When La2TeI2 (R-3m) is calculated with r2SCAN+rVV10, the heat of formation is -1.7 eV/atom.
When TiTaGaC (Pnma) is calculated with DFT-PBE, the heat of formation is -0.7 eV/atom.
We ran DFT-r2SCAN on AlF6MgTl (F-43m) and found that its heat of formation is -3.4 eV/atom.
When K2Rb5Te3 (I4/mmm) is calculated with r2SCAN+rVV10, the heat of formation is -1.0 eV/atom.
When HoRhCuSi2 (P4/nmm) is calculated with DFT-r2SCAN, the heat of formation is -0.9 eV/atom.
We ran r2SCAN+rVV10 on Pt2Te3 (R-3m) and found that its heat of formation is -0.4 eV/atom.
We ran r2SCAN+U on BiNiO6Re (Pna21) and found that its heat of formation is -1.6 eV/atom.
When Cl6CrCs2 (Fm-3m) is calculated with r2SCAN+U+rVV10, the heat of formation is -1.7 eV/atom.
We ran DFT-r2SCAN on Cs2K2Ni3In5 (P-3m1) and found that its heat of formation is -0.2 eV/atom.
We ran r2SCAN+rVV10 on LiTlTe (Cmcm) and found that its heat of formation is -0.7 eV/atom.
When LiP2S6Ti (C2) is calculated with r2SCAN+rVV10, the heat of formation is -0.9 eV/atom.
When I2OTa (C2/m) is calculated with r2SCAN+D4, the heat of formation is -1.5 eV/atom.
When Gd2ScSi2 (P4/mbm) is calculated with DFT-r2SCAN, the heat of formation is -0.8 eV/atom.
When Se2TiTl (R3m) is calculated with r2SCAN+rVV10, the heat of formation is -1.0 eV/atom.
When Al3Rh4Sc (Im-3m) is calculated with DFT-r2SCAN, the heat of formation is -1.1 eV/atom.
When LuHfO3F (P-1) is calculated with DFT-HSE06, the heat of formation is -3.8 eV/atom.
We ran r2SCAN+U on Ac2CoCrO6 (R-3) and found that its heat of formation is -2.9 eV/atom.
We ran DFT-r2SCAN on ZrVS2 (P63/mmc) and found that its heat of formation is -1.6 eV/atom.
We ran DFT-HSE06 on AlLa2LuO6 (C2/m) and found that its heat of formation is -3.5 eV/atom.
When InMnO6Y2 (Pmc21) is calculated with r2SCAN+U, the heat of formation is -3.0 eV/atom.
When Be2CaSi2 (I4/mmm) is calculated with DFT-PBE, the heat of formation is -0.2 eV/atom.
When BaSbZn (P-62m) is calculated with DFT-r2SCAN, the heat of formation is -0.6 eV/atom.
When Cr2O12Sr3W2 (P-4m2) is calculated with DFT-r2SCAN, the heat of formation is -2.8 eV/atom.
When K2Mn3S4 (Ibam) is calculated with DFT-r2SCAN, the heat of formation is -1.3 eV/atom.
We ran DFT-PBE on RbAuS (Cmcm) and found that its heat of formation is -0.8 eV/atom.
We ran DFT-r2SCAN on AgB2CuS4 (I-4) and found that its heat of formation is -0.4 eV/atom.
When Lu12Ni2Pb3 (I4/mmm) is calculated with DFT-r2SCAN, the heat of formation is -0.3 eV/atom.
We ran DFT-r2SCAN on GdO(OH) (P-421m) and found that its heat of formation is -2.8 eV/atom.
We ran DFT-r2SCAN on InIr3Np2 (P63/mmc) and found that its heat of formation is -0.6 eV/atom.
When BHf2Lu2S3 (P-3m1) (spin-unpolarized) is calculated with DFT-PBE, the heat of formation is -1.5 eV/atom.
When ErO4Pa (P4/mmm) is calculated with DFT-r2SCAN, the heat of formation is -4.1 eV/atom.
We ran DFT-r2SCAN on Cu2GdGe2Lu (Pmn21) and found that its heat of formation is -0.7 eV/atom.